| Formula | Symmetry | Case | Method | Remark | Result |
|---|---|---|---|---|---|
| ScCu2InO4 | P-3m1 | +2% biaxial strain in the (0001) plane, other dimensions held | DFT (r2SCAN) | without LO-TO splitting | top zone-centre optical mode 710 cm-1 |
| MoWGe2Si2 | Amm2 | under biaxial strain of +1% in the (001) plane | DFT (r2SCAN) | - | length of lattice vector a 4.662 Å; b 4.667 Å; c-axis lattice parameter 7.963 Å; mass density 9.224 g/cm³; average nearest-neighbour interatomic distance 2.618 Å; shortest Ge–neighbor distance in the first coordination shell 2.600 Å |
| Cu2MgS2 | P-4m2 | - | DFT (r2SCAN) | - | cell volume per atom 17.1 Å³/atom |
| GaAlAg2S4 | I-4 | - | DFT-PBEsol | - | cell volume per atom 20.8 Å³/atom |
| Al5Ni3Eu2 | Ibam | - | PBE+U | - | enthalpy of formation -0.39 eV atom⁻¹ |
| SnGe2O6 | C2 | +1% biaxial strain in the (010) plane | MACE-MPA-0 (machine-learned potential) | - | cell volume per atom 16.0 Å³/atom |
| monoclinic indium(II) selenide | - | - | DFT (LDA) | - | cell volume per atom 24.9 Å³/atom |
| LaKNBr | R3m | under biaxial strain of -0.8% in the (11-20) plane | DFT-PBEsol | - | cell volume per atom 24.4 Å³/atom |
| Al2Pt3Co3 | Fmmm | magnetic moments reversed on every other (001) plane | DFT (r2SCAN) | - | theoretical band gap Eg 0.00 eV |
| Mo3IrCuAl3 | P3m1 | +1% biaxial strain in the (0001) plane | DFT-PBEsol | - | density of states within about 0.2 eV of the Fermi energy 0.538 states/eV per atom; total energy per atom referenced to zero strain 3.140 meV per atom; mean in-plane stress σ∥ (positive = tensile) 3.287 GPa |
| Sr2TiPbO6 | Fm-3m | - | DFT-PBE | doubtful: it includes the strain energy of another functional's geometry | enthalpy of formation -2.50 eV atom⁻¹ |
| ordered Ge0.125Si0.875 | Pmm2 | at p = 4 GPa | Tersoff (force field) | - | cell volume per atom 19.6 Å³/atom |